{"formula": "bare TiN(100)", "case": "reaction WOCl4 → WOCl3* + Cl* at a full inhibitor layer of butanethiol (bound by BuSH → C4H9S* + ½ H2; 5.6 per nm²), less one molecule per cell,, 1.78 nm² cell", "xc": "r²SCAN+rVV10", "remark": "other bonds change too; the inhibitors move aside, over an unknown barrier; the reference layer relaxed to a lower form", "transition-state W–Cl distance (reacting atoms) [Å]": 3.17, "transition-state W–Ti distance (reacting atoms) [Å]": 3.47, "transition-state Cl–Ti distance (reacting atoms) [Å]": 4.94}
{"formula": "clean (110) facet of W", "case": "reaction WOCl4 → WOCl3* + Cl* at a full inhibitor layer of butanethiol (bound by BuSH → C4H9S* + ½ H2; 6.1 per nm²), less one molecule per cell,, lateral cell area: 1.48 nm²", "xc": "r²SCAN+rVV10", "remark": "its electronic state is in doubt; the inhibitors move aside, over an unknown barrier; the reference layer relaxed to a lower form", "shorter forming-or-breaking W-Cl distance at the TS [Å]": 2.54, "d_long(W-Cl) of the reacting pairs at the TS [Å]": 3.42, "reacting W-W distance at the TS [Å]": 2.82}